We ran r2SCAN on Au1 Ir1 Mn1 Pt1 (space group Pmmm, orthorhombic) (remark: not the ground state) and found that its softest optical mode frequency at q = 0 (negative if unstable) is 87.36 cm-1. We ran r2SCAN on Ni2 Pd1 Pt1 V2 (space group Pmm2, orthorhombic) (-0.5% biaxial strain in the (100) plane) and found that its softest optical mode frequency at q = 0 (negative if unstable) is 78.13 cm-1. When Hg1 Mg3 Mn2 S6 (space group P3m1, trigonal) is calculated with PBEsol (remark: not the ground state), the softest optical mode frequency at q = 0 (negative if unstable) is 24.33 cm-1. We ran PET-OMAD-S (machine-learned potential) on Cd3 Te5 Zn2 (space group I-4m2, tetragonal) and found that its softest optical mode frequency at q = 0 (negative if unstable) is 32.39 cm-1, its Tr(κL)/3 at 300 K is 4.764 W/(m K), its phonon thermal conductivity perpendicular to the c-axis at 300 K is 5.315 W/(m K) and its average κL at 300 K (isotopically pure) is 4.844 W/(m K). We ran HSE12s on Ag3 Pt1 (space group Pm-3m, cubic) (+2% biaxial strain in the (111) plane) and found that its softest optical mode frequency at q = 0 (negative if unstable) is 99.62 cm-1. When Ir7 Ti1 (space group Fm-3m, cubic) is calculated with PET-OMat-S (machine-learned potential), the softest optical mode frequency at q = 0 (negative if unstable) is 96.44 cm-1. We ran rVV10 on NbSe2IBr (space group P-1) and found that its softest optical mode frequency at q = 0 (negative if unstable) is 52.88 cm-1. When NbW3S2Se6 (space group P3m1) is calculated with r2SCAN+D3(BJ), the softest optical mode frequency at q = 0 (negative if unstable) is 15.70 cm-1. When Ga1 La1 Zn3 (space group I4mm, tetragonal) is calculated with PBEsol, the softest optical mode frequency at q = 0 (negative if unstable) is 67.50 cm-1, the phonon-induced electrical resistivity parallel to the basal plane at 300 K is 17.21 μΩ cm, the phonon-limited resistivity along the c axis at 300 K is 17.32 μΩ cm, the total EPC strength λ is 0.386 and the 300 K electron mean free path is 8.562 nm. We ran PBEsol on CdGa2Se4 (space group P-42m) and found that its softest optical mode frequency at q = 0 (negative if unstable) is 57.43 cm-1. We ran PBEsol on Ir4 Mg3 Nb1 (space group P4/mmm, tetragonal) and found that its softest optical mode frequency at q = 0 (negative if unstable) is 100.8 cm-1, its phonon-induced electrical resistivity parallel to the basal plane at 300 K is 6.315 μΩ cm, its phonon-limited resistivity along the c axis at 300 K is 3.759 μΩ cm, its total EPC strength λ is 0.132 and its 300 K electron mean free path is 32.19 nm. When Ag2 Au1 Hf1 (space group I4/mmm, tetragonal) is calculated with MACE-MPA-0 (machine-learned potential), the softest optical mode frequency at q = 0 (negative if unstable) is 92.64 cm-1. When chalcopyrite LiInTe2 (space group I-42d) is calculated with r2SCAN, the softest optical mode frequency at q = 0 (negative if unstable) is 45.99 cm-1, the Tr(κL)/3 at 300 K is 5.186 W/(m K), the phonon thermal conductivity perpendicular to the c-axis at 300 K is 4.497 W/(m K), the κL,c(300 K) is 6.563 W/(m K) and the average κL at 300 K (isotopically pure) is 5.281 W/(m K). When Ga2 Po1 S4 (space group I4/m, tetragonal) is calculated with r2SCAN, the softest optical mode frequency at q = 0 (negative if unstable) is 94.30 cm-1, the direction-averaged optical dielectric constant is 6.594, the mean long-wavelength refractive index is 2.568 and the birefringence Δn (ne − no) is -0.357. When SiGeO4 (space group Pnc2) is calculated with PBEsol, the softest optical mode frequency at q = 0 (negative if unstable) is 231.8 cm-1, the Tr(κL)/3 at 300 K is 26.42 W/(m K) and the average κL at 300 K (isotopically pure) is 27.38 W/(m K). When S1 Se4 Sr5 (space group I4/mmm, tetragonal) is calculated with MACE-MPA-0 (machine-learned potential), the softest optical mode frequency at q = 0 (negative if unstable) is 44.47 cm-1. When S1 Se1 Zr1 (space group Pmn2₁, orthorhombic) is calculated with r2SCAN+rVV10, the softest optical mode frequency at q = 0 (negative if unstable) is 18.18 cm-1. When vanadium pentasulfide (space group C2/c, monoclinic) is calculated with PBEsol, the softest optical mode frequency at q = 0 (negative if unstable) is 91.07 cm-1. We ran r2SCAN on Ta5 V1 (space group P4/mmm, tetragonal) (-3% uniaxial strain along [110]) and found that its softest optical mode frequency at q = 0 (negative if unstable) is 51.81 cm-1. We ran Stillinger-Weber (force field) on Cd2 Hg1 S1 Se3 Zn1 (space group Pmm2, orthorhombic) (-1.2% biaxial strain in the (001) plane) and found that its softest optical mode frequency at q = 0 (negative if unstable) is 62.87 cm-1. When Ba2 Lu1 O6 P1 (space group Fm-3m, cubic) is calculated with MACE-MPA-0 (machine-learned potential), the softest optical mode frequency at q = 0 (negative if unstable) is 130.2 cm-1. When hafnium disulfide (space group C2/m, monoclinic) is calculated with r2SCAN, the softest optical mode frequency at q = 0 (negative if unstable) is 59.18 cm-1, the Tr(κL)/3 at 300 K is 4.682 W/(m K) and the average κL at 300 K (isotopically pure) is 4.701 W/(m K). When Ge5 Pb2 Sn1 (space group Cmm2, orthorhombic) is calculated with PBEsol, the softest optical mode frequency at q = 0 (negative if unstable) is 24.01 cm-1. When Cl1 Lu1 O4 Sb2 (space group P4/mmm, tetragonal) is calculated with PET-OMat-S+D3(BJ) (machine-learned potential), the softest optical mode frequency at q = 0 (negative if unstable) is 76.90 cm-1, the Tr(κL)/3 at 300 K is 5.328 W/(m K), the phonon thermal conductivity perpendicular to the c-axis at 300 K is 7.064 W/(m K), the κL,c(300 K) is 1.858 W/(m K) and the average κL at 300 K (isotopically pure) is 5.369 W/(m K).